Calculated properties

Rb2LiRhH6 (P-3m1), (11-20) surface, 5.9 Å film | r2SCAN+D3(BJ) | surface energy per unit area 0.42 J m⁻²
Y3Co2Ni (P4/mmm) | HSE06 | N(E) within ~0.2 eV of E_F 0.401 states/eV per atom | spin polarization near E_F 32.30 % | maximum site-projected spin moment 1.537 Bohr magnetons
MoCoGe4 (Pmc21) | HSE06 | calculated E_gap 0.00 eV
Zn4STe3 (Amm2), neutral tellurium antisite on the zinc site (TeZn) (next to 1 S and 3 Te), 32-atom cell | r2SCAN+D4 | calculated max. energy gap near E_F 0.827 eV | calculated HOMO-LUMO energy gap ΔE_HL 0.827 eV